First-principles data

Formula & Symmetry & Case & Theory & Remark & Result \\
\hline
Ge & P-3m1 & Mo substituting for Ge, 1 in 36 & r2SCAN+D3(BJ) & - & net spin moment of the cell 2 μB; largest spin moment on one atom 1.507 μB \\
cubic In2Ge2O7 & Fd-3m & In-site Rh (Rh_{In}), 1 of 8 replaced & DFT (LDA) & - & net spin moment of the cell 2 μB; largest spin moment on one atom 1.287 μB \\
cubic FeSeS & P213 & neutral Se vacancy (V_{Se}), 24 atoms per supercell & DFT-r2SCAN & - & net spin moment of the cell 6 μB; largest spin moment on one atom 2.162 μB \\
tetragonal HfO2 & P42/nmc & Hf-site W (W_{Hf}), 1 of 16 replaced & AK13 & - & net spin moment of the cell 1.999 μB; largest spin moment on one atom 1.763 μB \\
trigonal Li2CrO2F & P-3m1 & Li-site Zn (Zn_{Li}), 1 of 8 replaced & DFT-PBEsol & not the ground state & net spin moment of the cell 11 μB; largest spin moment on one atom 2.342 μB \\
ilmenite-type MgGeO3 & - & Ge-site Co (Co_{Ge}), 1 of 14 replaced & r2SCAN+rVV10 & - & net spin moment of the cell 5 μB; largest spin moment on one atom 3.229 μB \\
BaMg2MnSe4 & P21/m & neutral Se vacancy (next to 4 Mg), 32-atom cell & DFT-r2SCAN & - & net spin moment of the cell 0.001 μB; largest spin moment on one atom 4.088 μB \\
tetragonal La2CrIr3P4 & P-4m2 & neutral La vacancy (V_{La}), 30 atoms per supercell & vdW-DF2 & not the ground state; doubtful & net spin moment of the cell 6.8 μB \\
LaSAt & R-3m & As substituting for S, 1 in 8 & MS1 & - & net spin moment of the cell 1 μB; largest spin moment on one atom 0.276 μB \\
double perovskite Sr2AlTaO6 & - & Ta-site Cd (Cd_{Ta}), 1 of 4 replaced & EV93 & doubtful: the moment doesn't fit the electron count, so bands are partly filled on this k-mesh & net spin moment of the cell 2.786 μB; largest spin moment on one atom 0.255 μB \\
monoclinic CsKIn2I4 & P2/m & neutral Cs vacancy (V_{Cs}), 32 atoms per supercell & DFT-PBEsol & - & net spin moment of the cell 1 μB; largest spin moment on one atom 0.322 μB \\
hexagonal Ti2FeAl3 & P63/mmc & Fe-site Mn (Mn_{Fe}), Mn doping level: 25% & DFT (LDA) & doubtful & net spin moment of the cell 0.000 μB \\
orthorhombic BaTiO3 & C2221 & Ba-site Na (Na_{Ba}) (site 2 of 2), 1 of 6 replaced & r2SCAN+D3(BJ)-ATM & - & net spin moment of the cell 1 μB; largest spin moment on one atom 0.477 μB \\
monoclinic YZnGeN3 & Cc & neutral Zn vacancy (V_{Zn}), 36 atoms per supercell & DFT-r2SCAN & - & net spin moment of the cell 2 μB; largest spin moment on one atom 0.594 μB \\
monoclinic Si2CN4 & Pc & N-site Ge (Ge_{N}) (3-fold site), 1 of 16 replaced & DFT-r2SCAN & - & net spin moment of the cell 0.999 μB; largest spin moment on one atom 0.370 μB \\
MnPd7 & Fm-3m & Cu substituting for Pd (next to 12 Pd), 1 in 28 & DFT-r2SCAN & not the ground state; doubtful & net spin moment of the cell 26.53 μB \\
double perovskite Ca2ScSbO6 & - & Sb-site Sn (Sn_{Sb}), 1 of 4 replaced & DFT-r2SCAN & - & net spin moment of the cell 1 μB; largest spin moment on one atom 0.126 μB \\
triclinic GaAl2N2P & P1 & neutral Al vacancy (V_{Al}) (site 2 of 4), 24 atoms per supercell & DFT (LDA) & doubtful & net spin moment of the cell 0.202 μB; largest spin moment on one atom 0.070 μB \\
scheelite-type BaMoO4 & I41/a & Mn substituting for Mo, 1 in 4 & DFT-r2SCAN & - & net spin moment of the cell 1 μB; largest spin moment on one atom 0.809 μB \\
orthorhombic MgZn3O4 & Cmcm & neutral Zn vacancy (V_{Zn}) (site 1 of 2), 32 atoms per supercell & vdW-DF-cx & - & net spin moment of the cell 1.975 μB; largest spin moment on one atom 0.268 μB \\
tetragonal Li2MgGeS4 & I-4 & Ge-site Al (Al_{Ge}), 1 of 5 replaced & DFT-PBEsol & - & net spin moment of the cell 0.915 μB; largest spin moment on one atom 0.076 μB \\
cubic TiIr6Rh & Fm-3m & Rh-site Co (Co_{Rh}), 1 of 4 replaced & DFT-PBEsol & doubtful & net spin moment of the cell 1.655 μB \\
cubic Fr2PdH6 & Fm-3m & neutral H vacancy (V_{H}), 36 atoms per supercell & r2SCAN+D3(BJ) & - & net spin moment of the cell 1 μB \\
monoclinic HgC4N2H4Br2 & C2/m & neutral Br vacancy (V_{Br}), 26 atoms per supercell & PBEsol+SOC & - & net spin moment of the cell 0.999 μB; largest spin moment on one atom 0.330 μB; largest orbital moment on one atom, in size 0.003 μB \\